Computed values

At the r²SCAN level, an O atom (bonded to 1 In and 2 Ga; 3.83 Å from the defect) at an O vacancy holding one H (charge -1; as H on metal; the missing O was bonded to 2 In and 1 Ga; nearest metals In at 1.8 Å, Ga at 2.1 Å, In at 2.4 Å, In at 3.5 Å and Ga at 3.5 Å) in a-InGaZnO4 (cooling rate 270 K/ps) (remark: such values missed their lab check; a learned potential made the glass; it may ionize in a larger cell; metals trap two of the electrons, and in HSE06 such forms are almost never as stable as charge +1) shows an electric quadrupole coupling constant C_Q of the O-17 nucleus of 4.39 MHz and an electric-field-gradient (EFG) asymmetry η of 0.76.

According to HSE06 on r²SCAN geometries, an O atom (neighbours Ga at 1.84 Å (which has 3 O), Ga at 1.89 Å (4 O), Zn at 2.01 Å (4 O); 1.87 Å from the defect) at an O vacancy holding one H (charge -1; as H on metal; the missing O was bonded to 3 Ga; nearest metals Ga at 1.4 Å, In at 2.1 Å, Zn at 2.4 Å, Ga at 3.3 Å and Ga at 3.4 Å) in a-InGaZnO (In:Ga:Zn = 1:3:2) (remark: such values missed their lab check; a learned potential made the glass; metals trap two of the electrons, and in HSE06 such forms are almost never as stable as charge +1; the sign means little, as η is near 1) has an electric quadrupole coupling constant C_Q of the O-17 nucleus of 4.43 MHz and an electric-field-gradient (EFG) asymmetry η of 0.94.

According to LAK on r²SCAN geometries, an O atom (bonded to 4 Zn; 2.44 Å from the defect) at interstitial H (charge -1; as a hydroxyl; nearest metals Zn at 2.4 Å, Zn at 2.6 Å, Zn at 2.7 Å, Zn at 2.7 Å and Zn at 2.9 Å) in amorphous In-Zn mixed oxide with a molar In-to-Zn ratio of 1:1 (remark: such values missed their lab check; a learned potential made the glass; it may ionize in a larger cell; metals trap two of the electrons, and in HSE06 such forms are almost never as stable as charge +1; includes a lasting rearrangement of the glass) has an electric quadrupole coupling constant C_Q of the O-17 nucleus of 2.01 MHz.

According to LAK on r²SCAN geometries, an O atom (bonded to 1 In and 3 Zn; 2.58 Å from the defect) at an O vacancy holding one H (charge -1; as H on metal; the missing O was bonded to 1 In and 2 Zn; nearest metals Zn at 1.6 Å, Zn at 1.9 Å, In at 2.0 Å, Zn at 3.0 Å and Zn at 3.1 Å) in a-InGaZnO (In:Ga:Zn = 1:1:2) (remark: such values missed their lab check; a learned potential made the glass; it may ionize in a larger cell; metals trap two of the electrons, and in HSE06 such forms are almost never as stable as charge +1; the sign means little, as η is near 1) has an electric quadrupole coupling constant C_Q of the O-17 nucleus of 2.02 MHz.

At the r²SCAN level, an O atom (bonded to 3 In and 1 Zn; to 3 In and 1 Ga without the defect; 2.46 Å from the defect) at interstitial H (charge -1; as H on metal; nearest metals Ga at 1.5 Å, In at 2.3 Å, In at 2.9 Å, In at 3.1 Å and In at 3.3 Å) in a-InGaZnO (In:Ga:Zn = 2:1:1) (remark: such values missed their lab check; a learned potential made the glass; usually not the lowest form at this charge; includes a lasting rearrangement of the glass) shows an electric quadrupole coupling constant C_Q of the O-17 nucleus of 2.67 MHz and an electric-field-gradient (EFG) asymmetry η of 0.28.

At the r²SCAN level, an O atom (bonded to 3 Ga at 1.84 to 1.94 Å) in amorphous In-Ga-Zn oxide (In:Ga:Zn = 4:2:3) (defect-free, quenched sample 4) (remark: such values missed their lab check; a learned potential made the glass) shows an electric quadrupole coupling constant C_Q of the O-17 nucleus of 4.43 MHz and an electric-field-gradient (EFG) asymmetry η of 0.26.

At the HSE06 on r²SCAN geometries level, an O atom (bonded to 3 Ga; 2.72 Å from the defect) at an O vacancy (charge 0; the missing O was bonded to 3 Ga; nearest metals Ga at 1.6 Å, Ga at 1.8 Å, Ga at 2.4 Å, Zn at 2.7 Å and Ga at 3.5 Å) in a-InGaZnO (In:Ga:Zn = 1:2:1) (remark: such values missed their lab check; a learned potential made the glass) shows an electric quadrupole coupling constant C_Q of the O-17 nucleus of 5.63 MHz.

According to LAK on r²SCAN geometries, an O atom (bonded to 1 In, 1 Ga and 1 Zn; 3.84 Å from the defect) at an O vacancy (charge 0; the missing O was bonded to 1 Ga and 2 Zn; nearest metals Ga at 1.5 Å, Zn at 1.7 Å, Zn at 1.7 Å, Zn at 3.4 Å and Zn at 3.4 Å) in a-InGaZnO (In:Ga:Zn = 1:1:4) (remark: such values missed their lab check; a learned potential made the glass) has an electric quadrupole coupling constant C_Q of the O-17 nucleus of 4.66 MHz.